* Ag3PS4 (Pmn21), (010) slab, terminated by 2 S, with 2 Ag beneath, from the bulk band edges: HSE electron affinity 3.91 eV
* Ba4SrSn5O15 (P4/mmm), (102) surface, ending in SnO2 over BaO, SnO2, BaO, SnO2, BaO, SnO2 and BaO, from the bulk band edges: r²SCAN electron affinity 3.93 eV
* SrBiMnFeO6 (R3), (11-20) surface, ending in O over O and O, from the bulk band edges: HSE electron affinity 4.52 eV
* FeSrP2O7 (P21/c), (100) slab, SrO-terminated, with PO beneath, from the bulk band edges: r2SCAN+U electron affinity 0.67 eV